First-principles data

Task: estimate the WC result for Ti3WPt2 (P4/mmm).
Answer: D(E) averaged from about 0.2 eV below to about 0.2 eV above E_F 0.952 states/eV per atom

Task: estimate the LDA result for TiPtS3Se (P3m1) (+1.6% biaxial strain in the (0001) plane, other dimensions held).
Answer: theoretical energy gap 0.0 eV